SrZn₂In [R3m, No. 160], (112̄0) surface, 8.8 Å thick layer by rev-vdW-DF2 (remark: doubtful: it includes the strain energy of another functional's geometry) -> surface energy 0.8 J/m²
ZrMoO₄ [I4₁/amd, No. 141], (110) surface, 7.0 Å thick layer by HSE06 hybrid DFT (remark: doubtful: two programs disagree under PBEsol) -> surface energy 1.4 J/m²
Fe₃Ge₂ [R3̄m, No. 166], (101̄1) surface, 8.3 Å thick layer by r2SCAN meta-GGA (remark: doubtful) -> surface energy 1.4 J/m²
IrPt [I4₁/amd, No. 141], (001) surface, 7.8 Å thick layer by r2SCAN+SOC (remark: doubtful: it includes the strain energy of another functional's geometry) -> surface energy 2.5 J/m²